Simulation summary

crystal & space group & case & functional & remark & result \\
\hline
ZrReSe4 & C2/m & - & r2SCAN meta-GGA & doubtful: it includes the strain energy of another functional's geometry & formation energy per atom -0.85 eV/atom \\
VCoAs & - & (110) slab, about 8 Å thick (on the ordered crystal's own axes), with Ir for the outermost Co & HSE06 hybrid DFT & - & ionization potential 5.25 eV \\
Ca2Zn3GaGe4 & C222 & Hg at the Zn position (4-fold site), 1 in 9 & r2SCAN meta-GGA & - & mean density of states in a window of roughly ±0.4 eV centred on E_F 0.201 states/eV per atom \\
LaCo12B6 & R-3m & neutral Co vacancy (3-fold site), 38-atom cell & DFT (PBEsol) & - & mean density of states in a window of roughly ±0.4 eV centred on E_F 0.898 states/eV per atom; DOS spin polarization near E_F -20.68 %; total spin magnetic moment of the cell 11.4 μ_B; largest atomic spin magnetic moment 0.928 μ_B \\
BeZn2Se2Te & P3m1 & neutral antisite Zn on the Te sublattice, 24-atom cell & r2SCAN meta-GGA & - & calculated widest DOS gap near the Fermi level E_F 1.436 eV; calculated gap between the highest occupied and lowest unoccupied levels 0.192 eV \\
SrMn2F6 & C2/m & Cr at the Mn position, 1 in 8 & DFT (PBEsol) & not the ground state & total spin magnetic moment of the cell 39 μ_B; largest atomic spin magnetic moment 4.290 μ_B \\
In2Ga2AlN5 & Cm & - & r2SCAN meta-GGA & - & calculated widest DOS gap near the Fermi level E_F 1.171 eV; calculated gap between the highest occupied and lowest unoccupied levels 1.171 eV \\
Sc2PtSn (010) surface & P21/m & 8.8 Å film & MGGAC & - & mean density of states in a window of roughly ±0.2 eV centred on E_F 0.450 states/eV per atom \\
LiCuAl2Se4 & I-4 & Pb substituting for Li, 1 in 8 & DFT (PBEsol) & doubtful & ΔE_sub 3.85 eV \\
Ag2HgSiS4 & Pmn21 & Sb at the Hg position, 1 in 4 & DFT-LDA & - & calculated gap between the highest occupied and lowest unoccupied levels 0.072 eV \\
Hf4ZrC5 & I4/m & - & MACE-MPA-0 (machine-learned potential) & - & elastic modulus C44 196.5 GPa; isotropic Poisson ratio (VRH) 0.214; longitudinal acoustic velocity (polycrystalline average) 6.975 km/s; aggregate shear-wave velocity V_S 4.205 km/s; Debye temperature (elastic) 593.3 K \\
Cr2Mn (10-10) surface & P-3m1 & 10.2 Å film & DFT (PBEsol) & - & mean density of states in a window of roughly ±0.2 eV centred on E_F 1.364 states/eV per atom \\